Calculated properties

Crystal	Symmetry	System	Functional	Remark	Result
Ge3 Si2 Sn1	Imm2, no. 44	-2% [010] uniaxial strain	SevenNet-l3i5 (machine-learned potential)	without LO-TO splitting	ω_max(Γ) 351 cm-1
Mo1 O4 Ta1	P2₁/c, no. 14	-	DFT-LDA	-	volume per atom 10.3 A^3/atom